Computed values

Formula, Space group, System, Method, Result
Ba2YInSe5, "Cmc2_1, #36", temp. 300 K, r2SCAN+rVV10, cubic anharmonicity of the forces at classical thermal amplitudes as a percentage of the harmonic term 21; percentage of the inverse lifetime of heat-carrying phonons due to four-phonon collisions 6; percentage of lattice thermal conductivity from wave-like tunnelling 8
BaCuCrTe3, "P2_1/m, #11", temp. 300 K, r2SCAN+rVV10, median group speed of heat-carrying modes in the direction of best heat conduction 1.3 km s⁻¹; median lifetime of phonons carrying heat along the best-conducting direction 9.7 ps
AmOBr, "P4/nmm, #129", -, r2SCAN+rVV10, average on-site force constant of Am 170 N/m; average on-site force constant of O 134 N/m; average on-site force constant of Br 54 N/m
ZnCrTeO6, "P-31c, #163", -, DFT-r2SCAN, shortest Cr–O bond length 1.91 angstrom; shortest Te–O bond length 1.93 angstrom; shortest Zn–O bond length 2.15 angstrom